DFT results

We ran r²SCAN+rVV10 on ScPTe (Pmmn) and found that its exfoliation energy is 23.8 meV/Å², its E_exfoliation is 52 meV/atom, its density of states D(EF) of the free-standing layer is 0.33 per eV per atom, its single-layer work function Φ is 5.42 eV and its layer thickness z_max − z_min from atomic coordinates is 7.05 Å. When SnTeS4 (C2/m, no. 12) is calculated with r²SCAN+rVV10, the exfoliation energy is 16.9 meV/Å², the E_exfoliation is 68 meV/atom and the monolayer IP is 6.12 eV. We ran r²SCAN+rVV10 on FeC6N2H4Br2 (Pmc21) and found that its exfoliation energy is 18.0 meV/Å², its E_exfoliation is 36 meV/atom, its monolayer IP is 4.26 eV, its electron affinity EEA of the free-standing monolayer is 3.52 eV and its layer thickness z_max − z_min from atomic coordinates is 9.30 Å. We ran r²SCAN+rVV10 on Nb2NiSe4S2 (C2/m, no. 12) and found that its exfoliation energy is 21.0 meV/Å², its E_exfoliation is 71 meV/atom, its density of states D(EF) of the free-standing layer is 0.22 per eV per atom, its single-layer band overlap is 0.62 eV and its single-layer work function Φ is 5.36 eV. We ran r²SCAN+rVV10 on Li2TeCl6 (P-31m) and found that its exfoliation energy is 11.1 meV/Å², its E_exfoliation is 43 meV/atom and its monolayer IP is 7.58 eV. We ran r²SCAN+rVV10 on C26H26Cd2N4O10 (P-1) and found that its exfoliation energy is 23.6 meV/Å², its E_exfoliation is 30 meV/atom, its E_exf (unrelaxed layer) is 28.9 meV/Å², its monolayer IP is 5.98 eV and its electron affinity EEA of the free-standing monolayer is 2.30 eV. We ran r²SCAN+rVV10 on Sr2CoIrSi2 (P-4m2, no. 115) and found that its exfoliation energy is 54.7 meV/Å², its E_exfoliation is 145 meV/atom, its density of states D(EF) of the free-standing layer is 0.86 per eV per atom, its single-layer work function Φ is 2.77 eV and its layer thickness z_max − z_min from atomic coordinates is 5.29 Å. We ran r²SCAN+rVV10 on NiSCl (Pmmn, no. 59) and found that its exfoliation energy is 18.5 meV/Å², its E_exfoliation is 48 meV/atom, its density of states D(EF) of the free-standing layer is 0.39 per eV per atom, its single-layer work function Φ is 6.06 eV and its layer thickness z_max − z_min from atomic coordinates is 4.92 Å. When LaAuTeS (R-3m) is calculated with r²SCAN+rVV10, the exfoliation energy is 20.5 meV/Å², the E_exfoliation is 48 meV/atom, the exfoliation energy from a more stable stacking is 26.1 meV/Å², the single-layer work function Φ is 4.98 eV and the layer thickness z_max − z_min from atomic coordinates is 8.70 Å. When HfZr2S6 (C2/m, no. 12) is calculated with r²SCAN+rVV10, the exfoliation energy is 18.0 meV/Å², the E_exfoliation is 69 meV/atom and the monolayer IP is 6.76 eV. We ran r²SCAN+rVV10 on PdTeBrCl (P-1, no. 2) and found that its exfoliation energy is 18.6 meV/Å², its E_exfoliation is 63 meV/atom and its monolayer IP is 6.87 eV. When GaBi (P4/nmm, no. 129) is calculated with r²SCAN+rVV10, the exfoliation energy is 27.7 meV/Å², the E_exfoliation is 106 meV/atom, the density of states D(EF) of the free-standing layer is 0.39 per eV per atom, the single-layer work function Φ is 4.04 eV and the layer thickness z_max − z_min from atomic coordinates is 3.87 Å.